Simulation summary

Formula, Symmetry, Functional, Result
AgAl, Fmm2, r2SCAN, unit-cell parameter a 5.641 Å; unit-cell parameter b 5.648 Å; c-axis lattice parameter 24.80 Å
CuGeP2, I-42d, r2SCAN+D3(BJ), V/N 18 Å³ per atom